First-principles data

Si: silicon with 1 As and 1 B added, and 3 Si removed, structure 59b9f2 by r2SCAN -> E_rel (start = 0) -0.43 eV